DFT results

antipolar orthorhombic (Pbca) ZrO2 with Ti on 18.8% of the cation sites, stress-free, one quasi-random Zr26Ti6O64 cell
functional: HSE06 on r²SCAN+rVV10 geometries
remark: not checked against measurements
theoretical band gap (counting any defect levels): 4.30 eV

TiN(100) (clean surface), N atom (bonded to N and C, and to Ti of the surface) of intact adsorbed benzotriazole, θ = 0.86 nm⁻²
functional: r²SCAN ΔSCF on r²SCAN+rVV10 geometries
remark: not checked against measurements
core-level N 1s binding-energy shift (relative to N bonded to N and C in gaseous benzotriazole, after adding the adsorbate-free surface's work function): -3.20 eV
initial-state part of the N 1s shift (relative to N bonded to N and C in gaseous benzotriazole, after adding the adsorbate-free surface's work function): 0.23 eV
final-state (screening) part of the N 1s shift (relative to N bonded to N and C in gaseous benzotriazole, after adding the adsorbate-free surface's work function): -3.43 eV

gas-phase dissociative ionization e⁻ + SiPhF2 → SiF2 + Ph⁺ + 2 e⁻
functional: B2GP-PLYP-D3(BJ)//ωB97X-D3(BJ)
remark: not checked against measurements
thermodynamic threshold (T = 0 K): 10.44 eV

wurtzite Al₀.₆₇Sc₀.₃₃N(0001) film sandwiched between two Pt(111) electrodes under short-circuit boundary conditions, 8 cation planes thick, ordered alloy with zigzag chains of the rarer cation, fcc Pt strained to fit the film, abrupt single-domain model, with 1/3 N added for each outermost cation at its top interface, polarized toward the top interface
functional: TASK on r²SCAN+rVV10 geometries
remark: not checked against measurements
change in conduction band offset at the top electrode relative to the stoichiometric interface: -0.07 eV

reduced-density amorphous InGaZnO₄ (ρ = 4.75 g cm⁻³), Zn atom (bonded to 3 O and 1 H; to 4 O without the defect; 1.97 Å from the defect) at an O vacancy holding two H (charge +2; as one H on metal and a hydroxyl; the missing O was bonded to 1 In and 3 Zn; nearest metals Zn at 1.9 Å, In at 1.9 Å, Zn at 2.0 Å, Zn at 3.1 Å and Zn at 3.2 Å)
functional: LAK on r²SCAN geometries
remark: such values missed their lab check; a learned potential made the glass
electric quadrupole interaction constant C_Q(⁶⁷Zn): -32.5 MHz

exchange reaction Ta(CH₃)₃Cl₂(g) + Al(CH₃)₃(g) → Ta(CH₃)₄Cl(g) + Al(CH₃)₂Cl(g)
functional: collision-limit rate theory on ωB97M-V//ωB97X-D3(BJ)
remark: not checked against measurements; no saddle was found, and the real rate may be far lower
upper-bound log₁₀[k∞(100 °C)/(cm³ molec⁻¹ s⁻¹)]: -11.3
upper-bound log₁₀[k∞(200 °C)/(cm³ molec⁻¹ s⁻¹)]: -10.6
upper-bound log₁₀[k∞(300 °C)/(cm³ molec⁻¹ s⁻¹)]: -10.2
upper-bound log₁₀[k∞(400 °C)/(cm³ molec⁻¹ s⁻¹)]: -9.9

Si(100)-(2×1):H,OH with one of each on every dimer and all OH along the same edge of the row, O atom (in C5H8O2; bonded to C, and to Si of the surface; accepting an H bond from O) of reacted acetylacetone (enol) (inserted into a surface Si-Si bond), θ = 0.85 nm⁻²
functional: HSE06 ΔSCF on r²SCAN+rVV10 geometries
remark: not checked against measurements; other products may be lower
O 1s binding energy shift relative to O bonded to C in gas-phase acetylacetone: -0.87 eV

half-Heusler MgCuBi, r2SCAN-optimized geometry
functional: r²SCAN + Boltzmann transport with a constant relaxation time
remark: this method missed its lab check on Hall coefficients for a constant mean free path
low-field Hall coefficient R0 at T = 295 K: 1.85 ×10⁻¹⁰ m³/C

amorphous Ga2O3, O atom (bonded to 4 Ga; 3.14 Å from the defect) at interstitial H (charge -1; as a hydroxyl; nearest metals Ga at 2.6 Å, Ga at 2.6 Å, Ga at 2.8 Å, Ga at 2.8 Å and Ga at 2.9 Å)
functional: r2SCAN
remark: such values missed their lab check; a learned potential made the glass; metals trap two of the electrons, and in HSE06 such forms are almost never as stable as charge +1
¹⁷O C_Q: 2.77 MHz
electric-field-gradient (EFG) asymmetry η: 0.87

MgO, (F_{O}–Vac_{Mg}) defect complex, lowest-energy configuration for each charge state
functional: r2SCAN
remark: not checked against measurements
relaxation volume (charge state -1, electron reservoir at the VBM): 2.2 Å^3
relaxation volume of the defect with charge -1, electron chemical potential at the CBM: -7.6 Å^3
lowest (most negative or least positive) strain derivative of the formation energy among defect orientations, (001) biaxial tension, charge state -1, Fermi level at the valence band maximum: -56 meV/%
largest (most positive) strain derivative of the formation energy among defect orientations, (001) biaxial tension, charge state -1, Fermi level at the valence band maximum: -21 meV/%
dE_f/dε for uniaxial stress ∥ [110] (ε > 0 in tension, q = -1, EF = E_VBM, min. over orientations): -26 meV/%
maximum strain derivative of the defect formation energy over orientations, uniaxial tension along [110], charge state -1, Fermi level at the VBM: -10 meV/%

the reaction CH3O* → HCHO* + H* on Ir(211)
functional: rev-vdW-DF2
remark: not checked against measurements
reaction energy with each species adsorbed separately: -0.49 eV

BPSG (Si₂₈B₆P₄O₇₅ model, Si:B:P = 14:3:2), reaction P-O + H2 → P-H + H-O of one molecule with one P-O bond, attack at P 4-fold coordinated by O, leaving O linked to 1 P and 1 Si with a 163° bond angle, one 1.57 Å bond chosen for low product energy
functional: rev-vdW-DF2 on r²SCAN+rVV10 geometries
remark: the same calculation in r2SCAN+rVV10 missed its lab check on reaction energies; the glass is a bond-switching model
ΔEr with respect to the isolated gas molecule and the empty glass host (exothermic if < 0): -0.14 eV